Computed values

formula	space group	method	volume per atom [Å³/atom]
WTe₂	Pnma, orthorhombic	r2SCAN+D4	26.6
Ta2NbAu2	I4/mmm	r2SCAN	17.6